DFT results

α-cristobalite SiO2(101) with 4.9 single silanols per nm², etch step (*O)3Si(SH) + H2O(g) → (*O)2Si(OH)(SH) + *OH (H2O breaking the Si-O back bond), 1.63 nm² cell
functional: transition-state theory on rev-vdW-DF2//r2SCAN+rVV10
remark: r2SCAN+rVV10 missed its lab check on barriers
log10 of the rate constant of crossing the barrier in s⁻¹ (from the adsorbed state, 25 °C): -18.4
log10 of the rate constant of crossing the barrier in s⁻¹ (from the adsorbed state, 250 °C): -5.3
log10 of the rate constant of crossing the barrier in s⁻¹ (from the adsorbed state, 600 °C): 1.7

reaction Ru(dmpd)2* → Ru(dmpd)* + dmpd* on Ru(10-15) precovered with 5.9 NH per nm², 1.69 nm² cell, dmpd: 2,4-dimethylpentadienyl
functional: r2SCAN+rVV10//rev-vdW-DF2
remark: the same calculation in rev-vdW-DF2 missed its lab check on clean surfaces' barriers; the layer rearranges into a higher form than its reference, and a lower one may exist; the search may have missed a lower arrangement of the layer; DFT didn't follow the whole path
activation barrier from the adsorbed reactant: 0.21 eV
energy of the transition state relative to the gas-phase reactant: -1.99 eV

amorphous HfO2 with a surface OH density of 6.7 nm⁻², N atom (in C8H24N4Ta; bonded to 2 C and Ta, and to Hf of the surface) of the adsorbed product of the step O-H* + Ta(NMe2)5 → O-Ta(NMe2)4* + HNMe2, adsorbed at an areal density of 0.84/nm²
functional: PBEsol ΔSCF on r2SCAN+rVV10 geometries
remark: not checked against measurements; one small patch, and a learned potential made the glass; the product may have lower forms
core-level N 1s binding-energy shift (relative to N bonded to 2 C and Ta in gaseous Ta(NMe2)5, a mean over 5 such atoms): -0.07 eV

monoclinic HfO2(001) on amorphous SiO2, O atom (bonded to 1 Si at 1.62 Å and 2 Hf at 2.08 to 2.52 Å; 2.8 Å from the defect's centre; 0.2 Å into the monoclinic HfO2 from the interface) at an O vacancy (charge -1; spin moment 1 μB; 0.6 Å into the amorphous SiO2 from the interface) in a stack
functional: HSE06 ΔSCF
remark: atoms' shifts narrowly missed their lab check; one small model of the interface; the mean of any spin-split line
core-level O 1s binding-energy shift (relative to the same atom without the defect): -0.46 eV